According to PBE+D3(BJ), a neutral P vacancy in AlB2N2P in Cm (36-atom cell) (remark: doubtful) has a net spin moment of the cell of 0.333 μB and a largest spin moment on one atom of 0.026 μB.
At the RPBE level, the (001) surface of fcc La in Fm-3m (10.3 Å film) shows a work function of 2.59 eV. Experimentally, La (α, hexagonal, P63/mmc) has a work function of 3.5 eV.
At the r2SCAN level, monoclinic ZrSnSSe$_3$ in Cm shows a theoretical smallest direct gap of 0.890 eV.
According to PET-OMat-S (machine-learned potential), rhombohedral W$_3$Mo in R-3m has a volume of 16.1 Å³ per atom.
At the PBE+U level, a neutral missing Ni atom (site 2 of 3) in rhombohedral Ni$_3$SO$_6$ in R3 (40-atom cell) shows a net spin moment of the cell of 8 μB and a largest spin moment on one atom of 1.797 μB.
At the PBE level, the (100) facet of monoclinic Ru$_2$GaP in P2$_1$ (14.1 Å film) (remark: doubtful: it includes the strain energy of another functional's geometry) shows a surface energy of 1.92 J/m².
At the PBEsol level, the (100) surface of SrSnP in P4/nmm (10.8 Å film) shows a mean distance to the nearest neighbour of 2.631 Å, a distance between the film's outermost nuclei of 8.596 Å and a shortest distance between two atoms of 2.411 Å.
According to SevenNet-0+D3(BJ) (machine-learned potential), monoclinic SnSiO$_4$ in P2 has an elastic Debye temperature of 249.4 K.
According to rev-vdW-DF2, rhombohedral FeBr$_3$ in R-3 has a volume of 27.0 Å³ per atom.
At the HSE06 level, the (0001) facet of quartz-type GeO$_2$ (9.6 Å film) shows an ionization energy of 9.60 eV.
According to r²SCAN+D4, the (311) surface of Mg in Fm-3m (5.4 Å film) has a surface energy of 0.81 J/m². In experiments on Mg (P63/mmc), the mean surface energy is 0.79 J/m².
At the r2SCAN level, the (10-10) facet of 6H-ZnS (4.4 Å film) shows an ionization energy of 5.12 eV. Experimentally, ZnS (phase not stated) has an ionisation energy of 7.5 eV (photothreshold).